Calculated properties

r2SCAN meta-GGA gives orthorhombic barium radium selenide BaRaSe<sub>2</sub> (#47) (superlattice period 3 + 3) an E<sub>form</sub> of -2.31 eV per atom.

DFT (PBEsol) predicts that PbSiC (Imm2) has an E<sub>form</sub> of 0.96 eV per atom.

r2SCAN+rVV10 predicts that Ba2TeI2 (R-3m) has an E<sub>form</sub> of -2.20 eV per atom.

vdW-DF-cx predicts that orthorhombic La-Pd-Ir-In compound La<sub>2</sub>PdIrIn<sub>4</sub> (#38) (remark: doubtful: it includes the strain energy of another functional's geometry) has an E<sub>form</sub> of -0.63 eV per atom.

mBEEF gives Cu5Sn (C2) an E<sub>form</sub> of 0.00 eV per atom.

mBEEF gives tetragonal Hf-Ti-Nb-Cu compound HfTiNbCu (#99) an E<sub>form</sub> of -0.04 eV per atom.

LAK gives trigonal SnWS<sub>3</sub>Se (#156) (remark: doubtful: it includes the strain energy of another functional's geometry) an E<sub>form</sub> of -0.35 eV per atom.

SevenNet-0 (machine-learned potential) predicts that tetragonal barium iron gold nitride Ba<sub>2</sub>FeAuN (#123) has an E<sub>form</sub> of -0.46 eV per atom.